Computed values

Cu<sub>5</sub>K<sub>3</sub>Se<sub>5</sub> (C222<sub>1</sub>), wavelength: 633, thickness: 10; r2SCAN+rVV10, for the best-conducting or the mean polarisation; ħω_p of the lowest plasmon (most conductive polarisation or polarisation average) 1.92 eV
Sn2S3 (R-3m); r2SCAN+rVV10, for the best-conducting or the mean polarisation; ħω_p of the lowest plasmon (most conductive polarisation or polarisation average) 1.54 eV
BaBi2 (I4/mmm); r2SCAN, for the best-conducting or the mean polarisation (remark: above a zero of ε1 at 4.68 eV that is too damped to count); ħω_p of the lowest plasmon (most conductive polarisation or polarisation average) 10.54 eV
KW2N4 (Pmm2); r2SCAN, for the best-conducting or the mean polarisation (remark: above a zero of ε1 at 0.26 eV that is too damped to count); ħω_p of the lowest plasmon (most conductive polarisation or polarisation average) 13.59 eV
Hf<sub>3</sub>MgN<sub>4</sub> (P6<sub>3</sub>/mmc), wavelength: 633, thickness: 10; r2SCAN, for the best-conducting or the mean polarisation (remark: above a zero of ε1 at 0.46 eV that is too damped to count); ħω_p of the lowest plasmon (most conductive polarisation or polarisation average) 21.30 eV
CS<sub>2</sub>Ta<sub>2</sub>Tl<sub>2</sub> (R-3m), wavelength: 633, thickness: 10; r2SCAN, for the best-conducting or the mean polarisation (remark: above a zero of ε1 at 3.79 eV that is too damped to count); ħω_p of the lowest plasmon (most conductive polarisation or polarisation average) 18.79 eV
Al<sub>3</sub>C<sub>3</sub>Ca (P6<sub>3</sub>/mmc); r2SCAN, for the best-conducting or the mean polarisation; ħω_p of the lowest plasmon (most conductive polarisation or polarisation average) 1.73 eV
AlTi2O4 (Fd-3m), wavelength: 633, thickness: 10; PBEsol, for the best-conducting or the mean polarisation; ħω_p of the lowest plasmon (most conductive polarisation or polarisation average) 2.65 eV
rhombohedral LiCaPdAgSb2 (R3m, No. 160); r2SCAN+rVV10, for the best-conducting or the mean polarisation; ħω_p of the lowest plasmon (most conductive polarisation or polarisation average) 2.06 eV
NbRu<sub>3</sub>Sc<sub>2</sub> (Cmmm); r2SCAN, for the best-conducting or the mean polarisation (remark: above a zero of ε1 at 1.11 eV that is too damped to count); ħω_p of the lowest plasmon (most conductive polarisation or polarisation average) 11.51 eV
Nb4O3N (Pm-3m); r2SCAN, for the best-conducting or the mean polarisation (remark: above a zero of ε1 at 0.65 eV that is too damped to count); ħω_p of the lowest plasmon (most conductive polarisation or polarisation average) 4.84 eV
Sc<sub>4</sub>Si<sub>7</sub> (P-6m2); r2SCAN, for the best-conducting or the mean polarisation (remark: above a zero of ε1 at 3.27 eV that is too damped to count); ħω_p of the lowest plasmon (most conductive polarisation or polarisation average) 16.97 eV